[DFT-r2SCAN] ScHfRh2 (space group P4/mmm): elastic stiffness constant C11 = 169 GPa, elastic stiffness constant C12 = 158 GPa, elastic stiffness constant C13 = 159 GPa, elastic stiffness constant C33 = 161 GPa, elastic stiffness constant C44 = 59.3 GPa, elastic stiffness constant C66 = 58.2 GPa
[DFT-r2SCAN] V3CrB4 (space group Pmm2): N(EF) = 0.38 per eV per atom
[DFT-r2SCAN] Zr7In3 (space group C2/m) (remark: metallic, and in good metals electrons carry most of the heat): Pugh ratio (K/G) = 2.40, longitudinal speed of sound = 4.56 km/s, S-wave velocity VS = 2.36 km/s, vm = 2.64 km/s, Debye temperature TD = 280 K, minimum lattice thermal conductivity = 0.65 W/m-K
[DFT-r2SCAN] Ag4USe5 (space group I4/m): volume per atom = 22.3 Å³ per atom
[r2SCAN+U] Sr2CrMoO6 (space group P2_1/c): me* = 0.79 m_0
[DFT-r2SCAN] Ac2PaNpN6 (space group P21/c): ΔHf = -1.55 eV atom⁻¹
[DFT-r2SCAN] K3Na2CuF9 (space group P21/m): shortest Cu–F bond length = 1.87 Å, shortest Na–F bond length = 2.14 Å, shortest K–F bond length = 2.61 Å
[DFT-r2SCAN] Ag3Mg2F7 (space group I4/mmm): ΔHf = -2.48 eV atom⁻¹